Calculated properties

formula; case; theory; remark; result
Co(0001) bearing 1.2 terrace I per nm²; etch step *CoI + *I → CoI2(g) (the Co is an adatom, and takes I from the terrace), simulation cell with a 0.84 nm² cross-section parallel to the surface; transition-state theory on rev-vdW-DF2//r2SCAN+rVV10; "not checked against measurements; the products lie above the transition state"; "decimal logarithm of the rate constant for surmounting the barrier (s⁻¹) at T = 25 °C 10.9; decimal logarithm of the rate constant for surmounting the barrier (s⁻¹) at T = 250 °C 11.4; decimal logarithm of the rate constant for surmounting the barrier (s⁻¹) at T = 600 °C 11.7"
H-terminated Si(001)-(2×1) except at the reaction site; reaction PH2C(CH3)3(g) → PHC(CH3)3* + H* (dissociative adsorption) at the two atoms of one dimer (bare Si and bare Si), cell cross-section 2.36 nm² parallel to the surface; transition-state theory on RPBE//r2SCAN+rVV10; r2SCAN+rVV10 missed its lab check on barriers; "log k (base 10, s⁻¹) referenced to the adsorbed state, T = 400 °C 10.0; log k (base 10, s⁻¹) referenced to the adsorbed state, T = 600 °C 10.7; log k (base 10, s⁻¹) referenced to the adsorbed state, T = 800 °C 11.2; log k (base 10, s⁻¹) referenced to the adsorbed state, T = 1000 °C 11.5"
H-terminated Ge(100)-(2×1) (one H per dimer atom); etch step (*Ge)2(*GeH)GeH + HF(g) + NH3(g) → (*Ge)2(*GeH)GeF + H2(g) + NH3(g) (HF replacing H, with NH3 as the proton's relay), computational cell spanning 1.28 nm² in the surface plane; transition-state theory on r2SCAN+rVV10; this method missed its lab check on barriers; "decadic logarithm of the barrier-crossing rate constant in s⁻¹ from the adsorbed state at 25 °C -7.0; decadic logarithm of the barrier-crossing rate constant in s⁻¹ from the adsorbed state at 250 °C 1.5; decadic logarithm of the barrier-crossing rate constant in s⁻¹ from the adsorbed state at 600 °C 6.1"
OH-terminated α-cristobalite SiO₂(101) (4.9 single silanols/nm²); "etch step (*NH)3SiF + HF(g) + H2O(g) → (*NH)2SiF2 + *NH2 + H2O(g) (HF breaking the Si-N back bond, with H2O as the proton's relay; NH in place of three of the site's O neighbours), simulation cell with a 1.63 nm² cross-section parallel to the surface"; transition-state theory on rev-vdW-DF2//r2SCAN+rVV10; "r2SCAN+rVV10 missed its lab check on barriers; a lower path may exist"; "common logarithm of the elementary-step rate constant in s⁻¹ at 25 °C, referenced to the adsorbed state -8.4; common logarithm of the elementary-step rate constant in s⁻¹ at 250 °C, referenced to the adsorbed state 0.0; common logarithm of the elementary-step rate constant in s⁻¹ at 600 °C, referenced to the adsorbed state 4.5"
Al(111) bearing 0.9 terrace Cl per nm²; etch step *AlCl + *Cl → AlCl2(g) (the Al is an adatom, and takes Cl from the terrace), simulation cell with a 1.10 nm² cross-section parallel to the surface; transition-state theory on rev-vdW-DF2//r2SCAN+rVV10; "not checked against measurements; the products lie above the transition state; the saddle may be that of another motion"; "decimal logarithm of the rate constant for surmounting the barrier (s⁻¹) at T = 25 °C 11.8; decimal logarithm of the rate constant for surmounting the barrier (s⁻¹) at T = 250 °C 12.1; decimal logarithm of the rate constant for surmounting the barrier (s⁻¹) at T = 600 °C 12.2"
hydrogen-covered silicon (001)-2×1 surface containing nonrebonded SB steps; reaction H* + H* → H2(g) (recombinative desorption) at two neighbouring atoms of a step's edge (Si-H and Ge-H), cell cross-section 4.73 nm² parallel to the surface; transition-state theory on HSE06-D3(BJ)//r2SCAN+rVV10 with a ωB97M-V cluster correction; "r2SCAN+rVV10 missed its lab check on barriers; a spin crossing wasn't calculated; a state with two lone dangling bonds may have a lower, spin-polarized form"; "decadic logarithm of the kinetic constant for passing over the barrier, k in s⁻¹, at 400 °C -4.4; decadic logarithm of the kinetic constant for passing over the barrier, k in s⁻¹, at 600 °C -0.1; decadic logarithm of the kinetic constant for passing over the barrier, k in s⁻¹, at 800 °C 2.6; decadic logarithm of the kinetic constant for passing over the barrier, k in s⁻¹, at 1000 °C 4.5"
H-terminated Ge₀.₈₇₅Sn₀.₁₂₅(001)-(2×1) at the in-plane lattice parameter of Ge (−1.9% strain); reaction H* + H* → H2(g) (recombinative desorption) at the two atoms of one dimer (Ge-H and Ge-H), cell cross-section 2.56 nm² parallel to the surface; transition-state theory on HSE06-D3(BJ)//r2SCAN+rVV10; "r2SCAN+rVV10 missed its lab check on barriers; one random arrangement of the alloy"; "decadic logarithm of the kinetic constant for passing over the barrier, k in s⁻¹, at 300 °C -4.1; decadic logarithm of the kinetic constant for passing over the barrier, k in s⁻¹, at 400 °C -1.4; decadic logarithm of the kinetic constant for passing over the barrier, k in s⁻¹, at 500 °C 0.5"
otherwise H-covered GaN(0001); "reaction NH3(g) + CH3* → NH2* + CH4(g) (exchange with a surface group; the molecule's H atom bonds to the surface group's C atom, and the rest of the molecule stays on the surface) at a surface Sc atom next to Ga, H on three top atoms in four, a neighbouring Ga bears H, 1.05 nm² cell"; transition-state theory on rev-vdW-DF2//r2SCAN+rVV10; not checked against measurements; "log k (base 10, s⁻¹) referenced to the adsorbed state, T = 700 °C 11.1; log k (base 10, s⁻¹) referenced to the adsorbed state, T = 900 °C 11.3; log k (base 10, s⁻¹) referenced to the adsorbed state, T = 1100 °C 11.5"
clean silicon (001) 2×1 surface with one carbon atom just beneath the site; reaction SiH3CH3(g) → SiH2CH3* + H* (dissociative adsorption) at the two atoms of one dimer (bare Si and bare Si), cell cross-section 2.36 nm² parallel to the surface; transition-state theory on HSE06-D3(BJ)//r2SCAN+rVV10; r2SCAN+rVV10 missed its lab check on barriers; "log k (base 10, s⁻¹) referenced to the adsorbed state, T = 800 °C 10.4; log k (base 10, s⁻¹) referenced to the adsorbed state, T = 1000 °C 10.6"
(0001)-oriented α-Al₂O₃ with a hydroxylated surface, 15.3 bridge-bonded OH per nm²; "reaction O-H* + O-Mg(C5H5)* → (O)2Mg* + CpH (later ligand exchange; following O-H* + MgCp2 → O-Mg(C5H5)* + CpH; the grafted Mg is bonded to one O and two OH of the surface), cell cross-section 1.37 nm² parallel to the surface"; transition-state theory on HSE06-D3(BJ)//r2SCAN+rVV10; "r2SCAN+rVV10 missed its lab check on barriers; the products lie above the transition state"; "decadic logarithm of the kinetic constant for passing over the barrier, k in s⁻¹, at 100 °C 1.8; decadic logarithm of the kinetic constant for passing over the barrier, k in s⁻¹, at 200 °C 4.1; decadic logarithm of the kinetic constant for passing over the barrier, k in s⁻¹, at 300 °C 5.5; decadic logarithm of the kinetic constant for passing over the barrier, k in s⁻¹, at 400 °C 6.6"
H-terminated Si₀.₇₅Ge₀.₂₅(001)-(2×1) at the in-plane lattice parameter of Si (−1.0% strain); reaction H* + H* → H2(g) (recombinative desorption) at neighbouring atoms of two dimers in one row (Si-H and Si-H), cell cross-section 2.36 nm² parallel to the surface; transition-state theory on RPBE//r2SCAN+rVV10; "r2SCAN+rVV10 missed its lab check on barriers; one random arrangement of the alloy"; "decadic logarithm of the kinetic constant for passing over the barrier, k in s⁻¹, at 400 °C -1.6; decadic logarithm of the kinetic constant for passing over the barrier, k in s⁻¹, at 600 °C 2.1; decadic logarithm of the kinetic constant for passing over the barrier, k in s⁻¹, at 800 °C 4.4; decadic logarithm of the kinetic constant for passing over the barrier, k in s⁻¹, at 1000 °C 6.0"
O-precovered Ru(0001) (0.25 ML, hcp hollows, 2×2 overlayer); reaction HfCl4 → HfCl3* + Cl* (dissociative adsorption), cell cross-section 1.01 nm² parallel to the surface; transition-state theory on r2SCAN+rVV10; this method missed its lab check on barriers; "log k (base 10, s⁻¹) referenced to the adsorbed state, T = 100 °C 7.7; log k (base 10, s⁻¹) referenced to the adsorbed state, T = 200 °C 8.7; log k (base 10, s⁻¹) referenced to the adsorbed state, T = 300 °C 9.4; log k (base 10, s⁻¹) referenced to the adsorbed state, T = 400 °C 9.9"
W(110) bearing 5.3 terrace Cl per nm²; etch step *WCl5 + *Cl → WCl6(g) (the W is an adatom, and takes Cl from the terrace), simulation cell with a 1.13 nm² cross-section parallel to the surface; transition-state theory on r2SCAN+rVV10; "not checked against measurements; a higher saddle may lie on the way; the products lie above the transition state"; "log10 of the barrier-crossing rate constant in s⁻¹ from the initial state, 25 °C -35.9; log10 of the barrier-crossing rate constant in s⁻¹ from the initial state, 250 °C -14.8; log10 of the barrier-crossing rate constant in s⁻¹ from the initial state, 600 °C -3.6"
clean silicon (001) 2×1 surface with one phosphorus atom just beneath the site; reaction Si2H6(g) → Si2H5* + H* (dissociative adsorption) at the two atoms of one dimer (bare Si and bare Si), cell cross-section 2.36 nm² parallel to the surface; transition-state theory on HSE06-D3(BJ)//r2SCAN+rVV10; "r2SCAN+rVV10 missed its lab check on barriers; its electronic state is in doubt"; "log k (base 10, s⁻¹) referenced to the adsorbed state, T = 800 °C 10.7; log k (base 10, s⁻¹) referenced to the adsorbed state, T = 1000 °C 11.0"
bare amorphous InGaZnO4; "reaction AlMe2* → AlMe* + Me* (further dissociation; following AlMe3 → AlMe2* + Me*; the grafted Al is bonded to two O of the surface), 1.16 nm² cell"; transition-state theory on ωB97M-V//r2SCAN+rVV10; "not checked against measurements; one patch of a glass that a learned potential made"; "decadic logarithm of the kinetic constant for passing over the barrier, k in s⁻¹, at 100 °C 8.4; decadic logarithm of the kinetic constant for passing over the barrier, k in s⁻¹, at 200 °C 9.4; decadic logarithm of the kinetic constant for passing over the barrier, k in s⁻¹, at 300 °C 9.9; decadic logarithm of the kinetic constant for passing over the barrier, k in s⁻¹, at 400 °C 10.4"
ZnF₂(110) facet; ligand transfer F* + Si(CH3)4 → CH3* + SiF(CH3)3, which hands CH3 to a top Zn atom (originally bonded to 5 F), simulation cell with a 1.65 nm² cross-section parallel to the surface; transition-state theory on HSE06-D3(BJ)//r2SCAN+rVV10; r2SCAN+rVV10 missed its lab check on barriers; "common logarithm of the elementary-step rate constant in s⁻¹ at 150 °C, referenced to the adsorbed state -9.0; common logarithm of the elementary-step rate constant in s⁻¹ at 250 °C, referenced to the adsorbed state -4.8; common logarithm of the elementary-step rate constant in s⁻¹ at 350 °C, referenced to the adsorbed state -1.9"